First-principles data

α-alumina (R-3c), Si_Al–C_Al center, charge +1, spin 1/2, about C3 symmetry, nucleus: Al with 6 O at 1.80 to 2.14 Å, 3.12 Å from the atom with the most spin, mean of 3 alike / PBEsol on HSE06 geometries / quadrupole coupling eQVzz/h of ²⁷Al 6.32 MHz / net spin on the atom (in its Voronoi cell) 0.009 electrons
AlN (aluminum nitride), V_Al–Si_Al center, charge -1, spin 1/2, about C1 symmetry, nucleus: Al with 4 N at 1.87 to 1.90 Å, 1.87 Å from the atom with the most spin, the lower in isotropic coupling's size of 2 such / PBEsol on HSE06 geometries / quadrupole coupling eQVzz/h of ²⁷Al 3.58 MHz / net spin on the atom (in its Voronoi cell) 0.003 electrons